First-principles data

Task: estimate the transition-state theory on rev-vdW-DF2//r2SCAN+rVV10 result for the reaction Mo(PhEt)2 → C16H19Mo* + H* (by C-H scission; Mo(PhEt)2 = bis(ethylbenzene)molybdenum) on clean (0001) surface of cobalt (1.47 nm² cell, gas at 10 Pa) (remark: this method missed its lab check on sticking probabilities; a higher saddle may lie on the way; a lower path may exist; a structure isn't fully relaxed; with estimated vibrations).
Answer: log10 of the reaction probability per impingement at T = 250 °C 0.0

Task: estimate the transition-state theory on rev-vdW-DF2//r2SCAN+rVV10 result for the reaction [C6H5N]H* + WOCl4 → [C6H5N]WOCl3* + HCl at a full inhibitor layer of aniline (bound by aniline → C6H6N* + ½ H2; 4.5 per nm²), less one molecule per cell, on TiN(100) (clean surface) (1.78 nm² cell, gas at 10 Pa) (remark: not checked against measurements; an upper limit; with estimated vibrations).
Answer: log10 of the reaction probability per impingement at T = 400 °C 0.0

Task: estimate the transition-state theory on rev-vdW-DF2//r2SCAN+rVV10 result for the reaction WOCl4 → WOCl3* + Cl* at a full inhibitor layer of (dimethylamino)trimethylsilane (bound by SiMe3(NMe2) → SiC5H14N* + ½ H2; 2.0 per nm²), less one molecule per cell, on clean (110) surface of tungsten (1.48 nm² cell, gas at 10 Pa) (remark: not checked against measurements; an upper limit; with estimated vibrations).
Answer: log10 of the reaction probability per impingement at T = 400 °C 0.0

Q: What does transition-state theory on ωB97M-V//r2SCAN+rVV10 give for the reaction [C4H9S]* + Y(MeCp)3 → MeCp* + [C4H9S]Y(MeCp)2 (Y(MeCp)3 = tris(methylcyclopentadienyl)yttrium) at a full inhibitor layer of butanethiol (bound by BuSH + OH* → C4H9S* + H2O; 3.3 per nm²) on a-HfO2 with a surface OH coverage of 6.7 per nm² (1.19 nm² cell, gas at 10 Pa) (remark: not checked against measurements; from a constrained structure, not a true saddle; one patch of a glass that a learned potential made; with estimated vibrations)?
A: The log10 of the reaction probability per impingement at T = 250 °C is -9.1.

Q: What does transition-state theory on optB88-vdW//r2SCAN+rVV10 give for the reaction Hf(OtBu)4 → Hf(OtBu)3* + OtBu* (Hf(OtBu)4 = tetrakis(tert-butoxo)hafnium) on Al2O3 (amorphous, bare surface) (1.11 nm² cell, gas at 10 Pa) (remark: r2SCAN+rVV10 missed its lab check on sticking probabilities; an upper limit; no saddle was found; one patch of a glass that a learned potential made)?
A: The log10 of the reaction probability per impingement at T = 250 °C is 0.0.

Q: What does transition-state theory on rev-vdW-DF2//r2SCAN+rVV10 give for the reaction O-H* + MoOCl4 → O-MoOCl3* + HCl on a-InGaZnO4 with a surface OH coverage of 6.9 per nm² (1.16 nm² cell, gas at 10 Pa) (remark: this method missed its lab check on sticking probabilities; a higher saddle may lie on the way; an unconfirmed saddle; from a constrained structure, not a true saddle; one patch of a glass that a learned potential made; the slab has a lower form; with estimated vibrations)?
A: The log10 of the reaction probability per impingement at T = 250 °C is 0.0.

Task: estimate the transition-state theory on r2SCAN+rVV10 result for the reaction O-H* + Zr(NMe2)4 → O-Zr(NMe2)3* + HNMe2 (Zr(NMe2)4 = tetrakis(dimethylamido)zirconium) at a full inhibitor layer of butanethiol (bound by BuSH + OH* → C4H9S* + H2O; 3.0 per nm²) on hydroxylated (-111) surface of monoclinic ZrO2, with 4.5 bridging OH groups per nm² (1.33 nm² cell, gas at 10 Pa) (remark: not checked against measurements; an unconfirmed saddle; other bonds change too; the true top may be higher; with estimated vibrations).
Answer: log10 of the reaction probability per impingement at T = 250 °C -3.1

Task: estimate the transition-state theory on r2SCAN+rVV10 result for the reaction Ru(tmm)(CO)3 → C7H5O3Ru* + H* (by C-H scission; Ru(tmm)(CO)3 = tricarbonyl(trimethylenemethane)ruthenium) at a full inhibitor layer of dichlorodimethylsilane (bound by SiMe2Cl2 → SiC2H5Cl2* + ½ H2; 2.5 per nm²) on bare Ru(0001) (1.57 nm² cell, gas at 10 Pa) (remark: not checked against measurements; a higher saddle may lie on the way; an unconfirmed saddle; may include the layer's own decomposition; other bonds change too; the true top may be higher; with estimated vibrations).
Answer: log10 of the reaction probability per impingement at T = 250 °C 0.0

Q: What does transition-state theory on HSE06-D3(BJ)//r2SCAN+rVV10 give for the reaction Ru(PhEt)(Et-chd) → Ru(PhEt)* + Et-chd (Ru(PhEt)(Et-chd) = (1-ethyl-1,4-cyclohexadiene)(ethylbenzene)ruthenium) at a full inhibitor layer of (dimethylamino)trimethylsilane (bound by SiMe3(NMe2) + H* → SiC3H9* + C2H7N; 2.8 per nm²) on amorphous SiO2 with 4.1 OH per nm² (1.45 nm² cell, gas at 10 Pa) (remark: not checked against measurements; a higher saddle may lie on the way; from a constrained structure, not a true saddle; one patch of a glass that a learned potential made; the constraint may raise the top; the slab has a lower form; the true top may be higher; with estimated vibrations)?
A: The log10 of the reaction probability per impingement at T = 250 °C is -37.5.

Q: What does transition-state theory on optB88-vdW//r2SCAN+rVV10 give for the reaction C8H18O3P* + H2 → OctPO3H2 + H* at a full inhibitor layer of octylphosphonic acid (bound by OctPO3H2 → PC8H18O3* + ½ H2; 5.9 per nm²) on clean (110) surface of molybdenum (1.54 nm² cell, gas at 10 Pa) (remark: r2SCAN+rVV10 missed its lab check on layers' densities and losses)?
A: The log10 of the reaction probability per impingement at T = 250 °C is -15.3.

Task: estimate the transition-state theory on optB88-vdW//r2SCAN+rVV10 result for the reaction [C4H9S]* + MoCl5 → Cl* + [C4H9S]MoCl4 at a full inhibitor layer of butanethiol (bound by BuSH → C4H9S* + ½ H2; 5.9 per nm²), less one molecule per cell, on clean (100) surface of copper (1.01 nm² cell, gas at 10 Pa) (remark: not checked against measurements; from a constrained structure, not a true saddle; the reference layer relaxed to a lower form; the top may be a constrained point on the way into the layer; with estimated vibrations).
Answer: log10 of the reaction probability per impingement at T = 400 °C 0.0

Task: estimate the transition-state theory on rev-vdW-DF2//r2SCAN+rVV10 result for the reaction [C5H7O2]* + Ru(cymene)(chd) → [C5H7O2]Ru(cymene)* + chd (Ru(cymene)(chd) = (1,3-cyclohexadiene)(p-cymene)ruthenium) at a full inhibitor layer of acetylacetone (enol) (bound by Hacac + NH2* → C5H7O2* + NH3; 3.4 per nm²), less one molecule per cell, on amorphous Si3N4 with 4.3 NH2 and 4.3 NH per nm² (1.16 nm² cell, gas at 10 Pa) (remark: not checked against measurements; from a constrained structure, not a true saddle; its edge-sharing tetrahedra may be unusually reactive; one patch of a glass that a learned potential made; the products lie above the transition state; the slab has a lower form; with estimated vibrations).
Answer: log10 of the reaction probability per impingement at T = 250 °C -23.2

Task: estimate the transition-state theory on optB88-vdW//r2SCAN+rVV10 result for the reaction MoO2Cl2 → MoO2Cl* + Cl* at a full inhibitor layer of bis(dimethylamino)dimethylsilane (bound by SiMe2(NMe2)2 → SiC4H12N* + C2H6N*; 1.3 per nm²) on bare TiSi2(001) in the C54 phase (1.57 nm² cell, gas at 10 Pa) (remark: not checked against measurements; an upper limit; the slab has a lower form; with estimated vibrations).
Answer: log10 of the reaction probability per impingement at T = 400 °C 0.0

Q: What does transition-state theory on r2SCAN+rVV10 give for the reaction Ru(cymene)(C6H7)* + H2 → Ru(C6H7)(H2)* + cymene (with the co-reactant's H-H bond parted) on Cu2O(100) with 5.6 bridging OH per nm² (a model of copper's native oxide), carrying the product of Ru(cymene)(chd) → C16H21Ru* + H* (by C-H scission, and then H2O leaves to the gas, taking the surface's OH with it) (1.43 nm² cell, gas at 10 Pa) (remark: not checked against measurements; a lower path may exist; from a constrained structure, not a true saddle; the precursor's own reaction is doubtful; with estimated vibrations)?
A: The log10 of the reaction probability per impingement at T = 250 °C is -16.8.

Task: estimate the transition-state theory on rev-vdW-DF2//r2SCAN+rVV10 result for the reaction N-H* + MoOCl4 → N-MoOCl3* + HCl on Si(100)-(2×1), with one NH2 and one H on each dimer, and every NH2 on the same side of the row (1.18 nm² cell, gas at 10 Pa) (remark: this method missed its lab check on sticking probabilities; the path was followed in a higher electronic state).
Answer: log10 of the reaction probability per impingement at T = 250 °C -0.1

Task: estimate the transition-state theory on HSE06-D3(BJ)//r2SCAN+rVV10 result for the reaction Mo(PhEt)2 → Mo(PhEt)* + PhEt (Mo(PhEt)2 = bis(ethylbenzene)molybdenum) on AlN(0001) surface terminated by NH2 on three quarters of the top Al and by NH3 on the remaining quarter (1.00 nm² cell, gas at 10 Pa) (remark: r2SCAN+rVV10 missed its lab check on sticking probabilities; a higher saddle may lie on the way; a lower path may exist; a structure isn't fully relaxed; an unconfirmed saddle; from a constrained structure, not a true saddle; the polar slab has an unscreened field).
Answer: log10 of the reaction probability per impingement at T = 250 °C -15.8

Task: estimate the transition-state theory on r2SCAN+rVV10 result for the reaction C4H7O* + H2 → butanal + H* at a full inhibitor layer of butanal (bound by butanal → C4H7O* + ½ H2; 5.4 per nm²) on clean (111) surface of platinum (1.67 nm² cell, gas at 10 Pa) (remark: this method missed its lab check on layers' densities and losses; a barrierless path may exist; a higher saddle may lie on the way; an unconfirmed saddle).
Answer: log10 of the reaction probability per impingement at T = 250 °C -7.2

Task: estimate the transition-state theory on HSE06-D3(BJ)//r2SCAN+rVV10 result for the reaction C4H9S* + H2 → BuSH + H* at a full inhibitor layer of butanethiol (bound by BuSH + OH* → C4H9S* + H2O; 5.7 per nm²) on wurtzite CoO(0001) with 5.7 bridging OH per nm² (a model of cobalt's native oxide) (1.40 nm² cell, gas at 10 Pa) (remark: r2SCAN+rVV10 missed its lab check on layers' densities and losses; a higher saddle may lie on the way; an unconfirmed saddle; the reference surface relaxed to a lower form; the surface rearranged as it relaxed).
Answer: log10 of the reaction probability per impingement at T = 250 °C -16.0